Calculated properties

- TS(W(CO)5 + Si2H6 → W(SiH3)2(CO)5, gas-phase oxidative addition), singlet pathway: ωB97X-V breaking-bond distance r(Si–Si) 2.40 Å, MBO of the breaking Si–Si bond 0.88, W-Si distance (shorter forming bond) 3.17 Å, W-Si Mayer bond order (shorter forming bond) 0.15, W-Si distance (longer forming bond) 3.25 Å, W-Si Mayer bond order (longer forming bond) 0.14
- 4H-SiC, silver dopant on a silicon site (Ag_Si), 2b site, CN = 4 (C), d_avg = 1.89 Å: DFT-HSE06 (remark: less sure for a partly filled d or f shell; the host's gap may be too narrow) E(+1/0) - E_VBM 0.33 eV, donor ionization energy (+1/0) 2.81 eV, acceptor ionization energy (0/−1) 1.46 eV, E_CBM - E(0/−1) 1.68 eV, E(−1/−2) - E_VBM 2.07 eV, E_CBM - E(−1/−2) 1.07 eV
- Cu2O(100) with 5.6 bridging OH per nm² (a model of copper's native oxide), reaction Ru(EtCp)2 → C14H17Ru* + H* (by C-H scission, and then H2O leaves to the gas; Ru(EtCp)2 = bis(ethylcyclopentadienyl)ruthenium) at a full inhibitor layer of ethanol (bound by EtOH + OH* → C2H5O* + H2O; 5.6 per nm²), less one molecule per cell,, 1.43 nm² cell: r2SCAN+rVV10 (remark: not checked against measurements) reaction energy before product desorption, relative to the separated reactants 0.58 eV, overall reaction energy, separated reactants to separated products 0.87 eV
- the transition state of the gas-phase ligand exchange TiI4 + TiCl4 → TiClI3 + TiCl3I, singlet path, step 2 of 2: ωB97X-D3(BJ) Ti–I separation for the bond created by the reaction 2.54 Å, Mayer bond order for the titanium–iodine bond established in the course of the reaction 1.13
- isolated Ti⁰–Tc⁰ atom pair, lowest electronic state found, relative to the separated-atom limit: scalar-relativistic CCSD(T) (remark: not checked against measurements; less sure, as one determinant describes the pair poorly) pair potential V(r) at r = 0.3 Å 6532.4 eV, pair potential V(r) at r = 0.7 Å 526.4 eV, pair potential V(r) at r = 1.4 Å 6.501 eV, pair potential V(r) at r = 1.5 Å 1.152 eV, pair potential V(r) at r = 1.6 Å -1.561 eV, pair potential V(r) at r = 1.8 Å -3.068 eV
- bare W(110), N atom (in C6H17N3Si; bonded to 2 C and Si, and to W of the surface; N-C 1.47 Å, N-Si 1.92 Å, N-surface W 2.20 Å) of reacted SiH(NMe2)3 (split into C6H18N3Si (on W) and H (on W)), coverage 0.88 per nm²: r2SCAN ΔSCF on r2SCAN+rVV10 geometries (remark: its lab check passed, but had no case like this; other products may be lower) N 1s core-level binding energy relative to EF (calibrated against one experimental peak) 399.06 eV
- diamond cubic Si, zinc–arsenic defect pair (Zn_Si–As_Si), spin-1/2 center with charge 0, near-Cs symmetry: r2SCAN on HSE06 geometries total net spin on arsenic atoms 0.00 electrons, total net spin on silicon atoms 0.89 electrons, total net spin on zinc atoms 0.10 electrons
- gas-phase reaction MgCp(NCO) → MgCp + NCO: a collision-limit estimate on CCSD(T)//PBE0-D3(BJ) (remark: not checked against measurements) log10(k∞,max/s⁻¹) at 200 °C -34.0, log10(k∞,max/s⁻¹) at 300 °C -24.9, log10(k∞,max/s⁻¹) at 400 °C -18.4